1. Pd5 Ti3 [P4/mmm], yttrium replacing palladium (Y_Pd) (next to 5 Pd and 5 Ti), site fraction 1/20: DFT-PBEsol substitution energy 1.44 eV
2. Mo1 Nb1 Se8 Ta2 [P-6m2], indium replacing niobium (In_Nb), site fraction 1/4: rVV10 substitution energy 3.20 eV
3. Au7 Ca3 Pd2 [C2/m], zirconium replacing calcium (Zr_Ca) (20-fold site), site fraction 1/9: DFT-PBEsol substitution energy 1.73 eV
4. Au6 La1 Si2 [P4/mmm], germanium replacing silicon (Ge_Si), site fraction 1/8: PET-MAD-S 1.6 (machine-learned potential) substitution energy 0.32 eV
5. Cu [Fm-3m], Rh substituting for Cu, 1 in 27: DFT-PBEsol (remark: doubtful) substitution energy -0.01 eV
6. chalcopyrite ZnSnN2 [I-42d], P substituting for N, 1 in 16: r2SCAN+D3(BJ)-ATM substitution energy 1.00 eV
7. V3B2 [P4/mbm], Au substituting for V (12-fold site), 1 in 18: DFT-PBEsol substitution energy 1.97 eV
8. lithium metatantalate (LiTaO3) [Cmcm], fluorine replacing oxygen (F_O) (next to 2 Li and 1 Ta), site fraction 1/18: DFT-PBEsol substitution energy 1.15 eV
9. SrAgCuSi2 [I-4m2], Pt substituting for Ag, 1 in 5: DFT-r2SCAN substitution energy -1.82 eV
10. rock-salt TiC [Fm-3m], Pd substituting for Ti, 1 in 16: DFT-HSE06 substitution energy 5.23 eV
11. trirutile-type MgBi2O6, gallium replacing magnesium (Ga_Mg), site fraction 1/4: MS-PBEl (remark: doubtful: it includes the strain energy of another functional's geometry) substitution energy 1.07 eV
12. Hg1 Mg3 Te6 Zn2 [P3m1], silver replacing mercury (Ag_Hg), site fraction 1/4: SevenNet-0 (machine-learned potential) substitution energy 0.11 eV